First-principles data

ordered MnAlSi0.5Ge0.5 (Imma) by HSE (remark: doubtful) => energy of mixing ΔE_mix (reference states: MnAlGe and MnAlSi, both in space group P4/nmm) 4.122 meV per atom
ordered MnAlSi0.75Ge0.25 (I4mm) by GGA-PBEsol => energy of mixing ΔE_mix (reference states: MnAlGe and MnAlSi, both in space group P4/nmm) 0.793 meV per atom, polycrystalline Poisson's ratio ν (Hill average) 0.295, longitudinal sound speed in the polycrystalline material 7.060 km s⁻¹, transverse elastic wave velocity in the polycrystal 3.805 km s⁻¹, Debye temperature ΘD from the average sound velocity 527.0 K